Calculated properties

formula; symmetry; system; theory; calculated E_gap [eV]
K2NaGaAs2; Ibam; -3% biaxial strain in the (001) plane; SCAN; 1.47
SnSSe; -; isolated sheet, +1% biaxial strain in its plane; hybrid DFT (HSE06); 1.76
Sc3BiO6; R-3; R3 order with 12% unlike pairs; LAK; 3.67
TiC; Fm-3m; on the lattice of TiN; DFT (LDA); 0.00